- K2O2 in No. 64: PBEsol, Reuss's bound at 300 K B_R (300 K, PBEsol) 31 GPa
- MnO4V in No. 9: r2SCAN+U calculated density 4.47 g/cc
- RuRhPt in I4mm: DFT (r2SCAN) formation energy per atom 0.0 eV per atom
- ordered BaAs0.5P2.5 in No. 8: hybrid DFT (HSE06) calculated band gap 1.2 eV
- I4STaTl in No. 5: r2SCAN+rVV10 total magnetic moment per atom 0.0 μB per atom
- C2K2 in No. 62: hybrid DFT (HSE06) calculated minimum direct band gap 5.17 eV
- AlB2FO5Pb in No. 31: hybrid DFT (HSE06) calculated band gap 4.2 eV
- CuLuSeTe in No. 156: DFT (r2SCAN) formation energy per atom -1.2 eV per atom
- Be3NiP2 in No. 224: DFT (r2SCAN) G 70 GPa, Young's modulus E 180 GPa
- Br2FeRbS in No. 71: r2SCAN+rVV10 volume per atom 31 Å³/atom
- F6InTi in No. 74: DFT (r2SCAN) volume per atom 20 Å³/atom
- F3ISn2 in No. 63: hybrid DFT (HSE06) calculated minimum direct band gap 3.45 eV
- NiMn(CO3)2 in R-3, start: HSE06: G0W0@HSE06 G₀W₀(HSE06) fundamental gap 6.55 eV, minimum direct quasiparticle gap within a single spin channel (G_0W_0, HSE06 starting point) 6.55 eV, exchange splitting of the conduction band minimum from G0W0 on top of HSE06 0.59 eV, exchange splitting of the valence band maximum from G0W0 on top of HSE06 0.73 eV
- Bi4Mg5Sr in No. 164: r2SCAN+rVV10 calculated density 5.86 g/cc, formation energy with respect to competing phases 4 meV atom⁻¹, cohesion energy 2.65 eV per atom
- Ti6CoRh in Pm-3: DFT (PBE) formation energy per atom -0.3 eV per atom
- LiNdSSe in No. 160: DFT (r2SCAN) formation energy per atom -2.0 eV per atom